When a substitutional Ti impurity at the Cu site (Ti_Cu) in ilmenite-type CuVO3 (No. 148) (1 out of 8) is calculated with DD-RSH-CAM, the net spin moment of the cell is 3 μB and the largest spin moment on one atom is 1.467 μB.

We ran AM05 on the neutral Br vacancy (V_Br) (next to 3 Cs and 3 K) in trigonal CsK2Br3 (No. 164) (supercell of 24 atoms) (remark: doubtful: the moment doesn't fit the electron count, so bands are partly filled on this k-mesh) and found that its net spin moment of the cell is 0.889 μB and its largest spin moment on one atom is 0.124 μB.

When the (100) surface of ZrNbGa (I4/mmm) (5.7 Å film) is calculated with HSE12s, the calculated band gap is 0.0 eV.

We ran MS-B86bl on the (111) surface of YbAl3 (Pm-3m) (9.7 Å film) and found that its density of states within about 0.2 eV of the Fermi level is 0.644 states/eV per atom.

When neutral Zn on the Pt site (Zn_Pt) in orthorhombic RhPt2Zn (No. 65) (relative to the pure elements, supercell of 32 atoms) is calculated with WC (remark: doubtful: it includes the strain energy of another functional's geometry), the formation energy is -0.1 eV.

We ran HSE06 on the (110) surface of BaPdIn (C2/m) (8.8 Å film) and found that its density of states within about 0.2 eV of the Fermi level is 0.476 states/eV per atom.

We ran r2SCAN on the (100) surface plane of tetragonal InAl4PSb4 (No. 82) (14.4 Å thick film) and found that its mean distance to the nearest neighbour is 2.574 Å, its distance between the film's outermost nuclei is 13.76 Å and its shortest distance between two atoms is 2.391 Å.

When orthorhombic In2GeSTe2 (No. 42) is calculated with LDA, the density of states within about 0.4 eV of the Fermi level is 0.378 states/eV per atom.

When tetragonal BaNiGa3 (No. 107) is calculated with r2SCAN, the lattice constant a is 4.423 Å, the lattice constant c is 10.58 Å, the density is 6.502 g/cm³, the mean distance to the nearest neighbour is 2.656 Å and the shortest distance between two atoms is 2.478 Å.

When the (100) surface plane of monoclinic SrGeV2O8 (No. 12) (4.2 Å thick film) is calculated with r2SCAN, the ionization energy is 6.6 eV.

When the (110) surface plane of tetragonal Y2ScAg (No. 123) (7.4 Å thick film) is calculated with r2SCAN+rVV10, the density of states within about 0.2 eV of the Fermi level is 1.380 states/eV per atom.

We ran r2SCAN on the neutral Nb vacancy (V_Nb) (next to 4 C and 2 N) in tetragonal Ti2Nb2CN3 (No. 99) (relative to the pure elements, supercell of 32 atoms) and found that its formation energy is 3.3 eV.

When a thin film exposing the (101) face of Mg3RhAg2 (~9 Å thick, indexed on the ordered crystal's axes, outermost Ag replaced by Cd) is calculated with HSE06, the calculated band gap is 0.0 eV.

We ran r2SCAN on orthorhombic MnCo2Ge (No. 65) and found that its magnetic moment is 1.2 μB per atom. Experiment gives MnCo2Ge (Fm-3m) a saturation moment per atom of 1.27 μB (low temperature compared to Tc, SQUID magnetometry).

When triclinic CoPt2Ni4 (No. 2) is calculated with r2SCAN, the magnetic moment is 0.8 μB per atom.

When a 2D sheet of monoclinic MoTlOI4 (No. 5) (3L) is calculated with HISS (remark: not the ground state), the largest spin moment on one atom is 0.539 μB.

We ran PBEsol on a neutral La vacancy in La2Pd4InSi3 (P-4m2) (30-atom cell, from the pure elements) and found that its formation energy is 4.3 eV.

We ran PBEsol on a neutral O interstitial defect (O_i) in tetragonal YRhPtSi2 (No. 119) (relative to the pure elements, supercell of 25 atoms) and found that its formation energy is -2.0 eV.

When the neutral Zr vacancy (V_Zr) in tetragonal ZrTi3Ge2 (No. 107) (relative to the pure elements, supercell of 30 atoms) is calculated with HSE06 (remark: doubtful: it includes the strain energy of another functional's geometry), the formation energy is 4.4 eV.

We ran PBEsol on Ti6PtTe2 (P-62m) and found that its density of states within about 0.2 eV of the Fermi level is 0.745 states/eV per atom, its shear modulus (Hill average) is 57.66 GPa, its Young's modulus (Hill average) is 151.6 GPa, its elastic constant C11 is 220.3 GPa, its elastic constant C12 is 113.4 GPa and its elastic constant C13 is 93.98 GPa.

We ran r2SCAN on Zn substituting for Na in NaBGeO4 (I-4) (1 in 8) and found that its substitution energy is 4.0 eV.

We ran r2SCAN on a neutral H interstitial defect (H_i) in triclinic SrBiBS4 (No. 2) (relative to the pure elements, supercell of 28 atoms) and found that its formation energy is 1.5 eV.

We ran HSE06 on CdBiS2Cl (C2/m) and found that its lattice constant a is 12.96 Å, its lattice constant b is 3.978 Å, its lattice constant c is 9.527 Å, its density is 5.694 g/cm³, its mean distance to the nearest neighbour is 2.618 Å and its β of the conventional cell is 90.13 °.

When a substitutional Ga impurity at the Pt site (Ga_Pt) in cubic Li2PtH6 (No. 225) (1 out of 8) is calculated with r2SCAN+D3(BJ), the substitution energy is 5.1 eV.

When a (11-20) film of Y2PtTe (about 12 Å thick (on the ordered crystal's own axes), with Pd for the outermost Pt) is calculated with PBEsol, the mean distance to the nearest neighbour is 2.830 Å, the height between the outermost atoms is 10.72 Å and the distance from a replaced site to the nearest atom of the rest of the film is 2.769 Å.

When Sn substituting for In in CsPbInCl6 (P312) (25% Sn) is calculated with rev-vdW-DF2, the net spin moment of the cell is 1.003 μB and the largest spin moment on one atom is 0.316 μB.

When a substitutional Ge impurity at the As site (Ge_As) (site 1 of 4) in trigonal In5GaAs4Sb2 (No. 156) (1 out of 12) is calculated with HSE06, the calculated gap between filled and empty levels is 0.000 eV.

We ran r2SCAN+rVV10 on a substitutional Co impurity at the Fe site (Co_Fe) in tetragonal FeIrO4 (No. 109) (1 out of 4) (remark: doubtful: the cells may be in different spin or electronic states, so their differences needn't come from the stated change) and found that its substitution energy is 0.6 eV.

We ran PET-OMat-S (machine-learned potential) on A15 Mo3Si and found that its formation energy is -0.3 eV per atom. Experimentally, it has a formation enthalpy of -116.4 kJ/mol (cubic).

When rhombohedral ScIn3Si4O14 (No. 166) is calculated with SevenNet-0 (machine-learned potential) (remark: doubtful: the cell and its end members may not have kept one structure), the energy of mixing from In2Si2O7 and Sc2Si2O7 in the Fd-3m structure is 4.899 meV/atom.

When the neutral Ni vacancy (V_Ni) (site 1 of 4) in orthorhombic RhNi4CuAl6 (No. 38) (relative to the pure elements, supercell of 24 atoms) is calculated with rVV10 (remark: doubtful: it includes the strain energy of another functional's geometry), the formation energy is 1.2 eV.

We ran r2SCAN on the (11-20) surface of EuPdP (P63/mmc) (6.2 Å film) and found that its spin polarisation near the Fermi level is 53.78 % and its largest spin moment on one atom is 6.790 μB.